Simulation summary

tetragonal PaLaO₄ in No. 141 by r2SCAN → formation energy per atom -4.0 eV per atom
cubic cesium silver bismuth bromide by r2SCAN+rVV10 → crystallographic density D_x 4.97 g/cm3, energy relative to the most stable decomposition products -5 meV/atom, cohesion energy 2.92 eV per atom
cubic cesium hexafluoroplatinate(IV) in No. 225 by HSE06 → formation energy per atom -2.3 eV per atom
CsCl-type rubidium iodide by r2SCAN → crystallographic density D_x 4.05 g/cm3, energy relative to the most stable decomposition products 27 meV/atom, cohesion energy 2.70 eV per atom; vs observed: RbI (Fm-3m): density = 3.5 g/cm³ (initial density of shock-compression sample), cohesive energy = 2.7 eV per atom
K4PdSn4 in P42/n by PBE → formation energy per atom -0.3 eV per atom
orthorhombic BiLi₂K in No. 59 by PBE → crystallographic density D_x 3.66 g/cm3, energy relative to the most stable decomposition products -7 meV/atom, cohesion energy 2.15 eV per atom
monoclinic TiMnCl₄ in No. 10 by r2SCAN+U+rVV10 → average volume per atom 23 Å^3/atom
monoclinic VLiBr₄ in No. 14 by r2SCAN+U+rVV10 → current spin polarization P (maximized over direction) 0.0 %, maximum altermagnetic splitting ΔE_max 0.00 eV, avg. altermagnetic splitting ΔE_avg 0.000 eV, energy by which the lowest altermagnetic ordering is favored over its best non-AM competitor -12.2 meV per magnetic atom
trigonal GaEuLiF₆ in No. 149 by r2SCAN+rVV10 → crystallographic density D_x 4.83 g/cm3, energy relative to the most stable decomposition products 2 meV/atom, cohesion energy 4.79 eV per atom
tetragonal TiCeSi in No. 129 by PBE → formation energy per atom -0.6 eV per atom
tetragonal InCu₂AgBa₄O₈ in No. 139 by r2SCAN → net magnetic moment μ 0.0 μ_B/atom
tetragonal V₂TlO₅ in No. 85 by r2SCAN → maximum local magnetic moment 0.60 μB, J_s 0.00 T, magnetic energy difference ΔE = E_other − E_FM (lowest-energy other order) -10 meV per magnetic atom